Calculated properties

According to DFT-r2SCAN, InZrTaN4 (Ima2, no. 46) has an E_form of -1.11 eV atom⁻¹.
According to DFT-r2SCAN, YB7O12 (P-3, no. 147) has an E_form of -2.68 eV atom⁻¹.
At the DFT-HSE06 level, matlockite-type barium fluoroiodide shows an E_form of -3.08 eV atom⁻¹.
At the DFT-PBE level, PdSn (Pm-3m, no. 221) shows an E_form of -0.35 eV atom⁻¹.
According to r2SCAN+rVV10, AuAsTe (P2_13, no. 198) has an E_form of 0.03 eV atom⁻¹.
According to DFT-r2SCAN, LaCoBeSi2 (I-4m2) has an E_form of -0.53 eV atom⁻¹.
According to DFT-r2SCAN, TlTaO3 (P4/nmm, no. 129) has an E_form of -2.38 eV atom⁻¹.
At the DFT-r2SCAN level, ordered Hf0.5Zr0.5AuGa (P-6m2, no. 187) shows an E_form of -0.64 eV atom⁻¹.
According to DFT-r2SCAN, YCuZnP2 (P2/m, no. 10) has an E_form of -0.91 eV atom⁻¹.
According to r2SCAN+D4, GeAsSe (C2/m, no. 12) has an E_form of -0.15 eV atom⁻¹.
At the DFT-r2SCAN level, BaPdSi3 (I4mm, no. 107) shows an E_form of -0.50 eV atom⁻¹.
At the r2SCAN+rVV10 level, HfTaPb5Te (Pmmn, no. 59) shows an E_form of -0.17 eV atom⁻¹.